Computed values

| Formula | Symmetry | Functional | Volume [Å³/atom] |
|---|---|---|---|
| Ti3Mo2N6 | R-3m | r²SCAN | 10.3 |
| PbW11V | I4/mmm, #139 | r²SCAN | 16.7 |
| Tb2Se3 | Fddd, #70 | r2SCAN+rVV10 | 28.8 |
| WCuRbCs2TeS4 | P21/m, #11 | GGA-PBEsol | 34.5 |
| KSc24Te27 | P-62m | r2SCAN+rVV10 | 27.7 |
| CoSi4 | P3121, #152 | r²SCAN | 13.6 |
| Co15Zn8YS32 | R-3m, #166 | r²SCAN | 16.1 |
| BiLaSr4Te4 | I4/m, #87 | r2SCAN+rVV10 | 37.0 |